First-principles data

1. amorphous In-Ga-Zn oxide (In:Ga:Zn = 2:2:1), O atom (bonded to 1 In and 2 Ga; 3.24 Å from the defect) at interstitial H (charge -1; as a hydroxyl; nearest metals Ga at 2.6 Å, In at 2.6 Å, Ga at 2.6 Å, In at 2.7 Å and Ga at 3.1 Å): HSE06 on r2SCAN geometries (remark: such values missed their lab check; a learned potential made the glass; it may ionize in a larger cell; metals trap two of the electrons, and in HSE06 such forms are almost never as stable as charge +1) NQCC C_Q for ¹⁷O 5.80 MHz